gaseous Ti(NMe2)3(OSiH3), name: tris(dimethylamido)(siloxo)titanium by B2GP-PLYP-D3(BJ)//ωB97X-D3(BJ) (remark: not checked against measurements) => vertical ionization energy 7.88 eV, IE_ad 6.99 eV, AEA 0.24 eV, vertical photodetachment energy of the anion 0.91 eV
gaseous SnCl2(OiPr), name: dichloro(isopropoxo)tin by CCSD(T)//ωB97X-D3(BJ) (remark: not checked against measurements) => vertical ionization energy 8.94 eV, vertical electron affinity 3.00 eV, AEA 3.89 eV, vertical photodetachment energy of the anion 4.52 eV
gaseous FeI3, name: iron triiodide by r2SCAN-D4//ωB97X-D3(BJ) (remark: not checked against measurements; this method's vertical and adiabatic electronic energies are in an impossible order, so at least one is poor) => vertical ionization energy 8.89 eV, IP_ad (cation rearranges during geometry optimization) 9.55 eV
gaseous Cr(CO)4(OH2), name: aquatetracarbonylchromium by ωB97M-V//ωB97X-D3(BJ) (remark: not checked against measurements; the double hybrid and the other functionals disagree) => vertical ionization energy 7.23 eV, vertical electron affinity 0.56 eV
gaseous MoCl5(NiPr2), name: pentachloro(diisopropylamido)molybdenum by ωB97M-V//ωB97X-D3(BJ) (remark: not checked against measurements; far from the other functionals; spin-contaminated) => vertical ionization energy 8.91 eV
gaseous YEt2(NH2), name: amidodiethylyttrium by ωB97M-V//ωB97X-D3(BJ) (remark: not checked against measurements) => vertical ionization energy 7.85 eV, IP_ad (cation rearranges during geometry optimization) 7.03 eV, adiabatic EA with rearrangement of the anion 0.28 eV, vertical detachment energy of the rearranged anion 0.65 eV
gaseous Ir(dmae), name: (2-dimethylaminoethoxo)iridium by CCSD(T)//ωB97X-D3(BJ) (remark: not checked against measurements) => vertical ionization energy 6.31 eV, IE_ad 6.21 eV
gaseous AlMe2(hmds), name: (bis(trimethylsilyl)amido)dimethylaluminium by B2GP-PLYP-D3(BJ)//ωB97X-D3(BJ) => vertical ionization energy 8.48 eV